We ran r2SCAN+rVV10 on the reaction MoCl5 → MoCl4* + Cl* (opening one of the surface's Si-Si bonds) on Si(110), with one H on each top Si atom (1.25 nm² cell) (remark: other bonds change too) and found that its newly formed Mo-Si bond length in the product is 2.48 Å and its newly formed Cl-Si bond length in the product is 2.16 Å.